DFT results

PbCuHfO4 in I4mm, tetragonal | MACE-MPA-0 (machine-learned potential) | elastic tensor component C11: 207.7 GPa | elastic tensor component C12: 147.1 GPa | elastic tensor component C13: 22.44 GPa | elastic tensor component C33: 37.02 GPa | elastic tensor component C44: -9.24 GPa
ordered Hf0.5Zr0.5N in P4/mmm, tetragonal, at a pressure of 9 GPa | DFT-PBEsol | volumetric strain: -2.968 %
NbMoS3Se in P3m1, at 0.5 GPa | DFT-r2SCAN | average DOS within approximately ±0.2 eV of the Fermi level: 0.436 states/eV per atom
ordered NiGe0.25Si0.75 in R3, rhombohedral, -1.2% (0001) biaxial strain | DFT (LDA) | average DOS within approximately ±0.2 eV of the Fermi level: 0.365 states/eV per atom
Pb2HfNbO6 in P4/mmm, tetragonal | DFT-PBEsol | volume per atom: 13.5 Å³/atom
Ag3Cu3Sn2 in Pm, +2% uniaxial strain along [001] | PET-OMat-S (machine-learned potential) | volume per atom: 17.1 Å³/atom
La2TiCoO6 in Fm-3m, cubic | DFT-r2SCAN | cell parameter a: 7.823 Å | density ρ: 6.668 g cm⁻³ | ⟨d_NN⟩: 2.100 Å | smallest first-neighbour distance of cobalt: 1.985 Å | maximum distance from Co to its first-shell neighbors: 1.985 Å
HgGeSeTe in P4/mmm | DFT (LDA) | ΔE_f: -0.08 eV/atom